First-principles data

CaLi4Sb2 [R-3m] by LMBJ → hole effective mass (harmonic mean over directions) 0.338 m0
Zr4Rh4SbAs3 [P-43m], -0.75% uniaxial strain along [001] by r²SCAN → hole effective mass (harmonic mean over directions) 0.364 m0, elastic strain energy 0.526 meV per atom, applied uniaxial stress (σ > 0 for tension) -1.122 GPa